Experimentally, ZrO2 (Fm-3m) has a zone-centre TO phonon of 354 cm⁻¹ (fluorite). PBE0 gives c-ZrO2 a Γ-point TO mode frequency of 254 cm^-1.